* aluminium antimonide, Zr$_\text{Al}$, in the q = +1 charge state: r2SCAN diagonal element of the isotropic on-site force-constant matrix of Zr 10.4 eV/Å²